DFT results

Task: estimate the WC result for LiMnS<sub>2</sub> in R-3m, rhombohedral (-2.25% isotropic strain within the (10-10) plane) (remark: not the ground state).
Answer: magnetic moment per atom 0.99 Bohr magnetons per atom